When Sr4SbPBr2 (space group P21/m, #11) is calculated with hybrid DFT (HSE06), the density is 3.929 g/cm³, the mean distance to the nearest neighbour is 3.125 Å, the lattice constant a is 9.156 Å, the lattice constant b is 4.612 Å, the lattice constant c is 13.27 Å and the β of the conventional cell is 91.05 °.